When Mg substituting for Sc in rock-salt ScS (Fm-3m) (1 in 16) is calculated with AM05 (remark: doubtful: it includes the strain energy of another functional's geometry), the substitutional energy is 1.2 eV.
We ran PBEsol on a Mo-for-Ta substitution in Ta-Nb-Al compound TaNb2Al (P4/mmm, tetragonal) (substituted fraction x = 1/8) and found that its substitutional energy is 0.1 eV.
When a P-for-Te substitution in Ba5Bi2OTe (P4/mmm, tetragonal) (substituted fraction x = 1/4) is calculated with r²SCAN (remark: doubtful), the substitutional energy is 2.0 eV.
When a B-for-N substitution in manganese mononitride (I4/mmm, tetragonal) (substituted fraction x = 1/16) is calculated with HSE06 (remark: doubtful: it includes the strain energy of another functional's geometry), the substitutional energy is 2.5 eV.
We ran rMS-RPBEl on a Ni-for-Sn substitution in Cu-Sn compound Cu3Sn (P6_3/mmc, hexagonal) (substituted fraction x = 1/6) (remark: doubtful: it includes the strain energy of another functional's geometry) and found that its substitutional energy is 0.7 eV.
When an Ag-for-Ni substitution in ilmenite nickel titanate (substituted fraction x = 1/8) is calculated with optPBE-vdW (remark: not the ground state; doubtful: it includes the strain energy of another functional's geometry), the substitutional energy is 2.2 eV.
We ran HSE06 on an Al-for-Zn substitution (14-fold site) in Pd-Zn-Ga-Sn compound Pd4Zn2GaSn (P4/mmm, tetragonal) (substituted fraction x = 1/8) and found that its substitutional energy is -0.5 eV.
When an Ag-for-Sr substitution in strontium tungstate (C2/c, monoclinic) (substituted fraction x = 1/4) is calculated with SCAN+rVV10 (remark: doubtful: it includes the strain energy of another functional's geometry), the substitutional energy is 9.0 eV.
When a Bi-for-Se substitution (site 1 of 3) in zirconium tin selenide ZrSn3Se8 (P2/m, monoclinic) (substituted fraction x = 1/16) is calculated with rVV10, the substitutional energy is 0.5 eV.
When a Br-for-Te substitution in platinum bismuth telluride Pt2Bi3Te (P-3, trigonal) (substituted fraction x = 1/6) is calculated with BEEF-vdW, the substitutional energy is 0.5 eV.
When a Sn-for-In substitution (site 1 of 4) in In4Al3P6As (R3m, rhombohedral) (substituted fraction x = 1/12) is calculated with r2SCAN+D3(BJ) (remark: doubtful: it includes the strain energy of another functional's geometry), the substitutional energy is 1.6 eV.
When a Tl-for-Hg substitution (site 3 of 4) in cadmium mercury telluride CdHg2Te3 (Pm, monoclinic) (substituted fraction x = 1/8) is calculated with optB88-vdW (remark: doubtful: it includes the strain energy of another functional's geometry), the substitutional energy is 0.3 eV.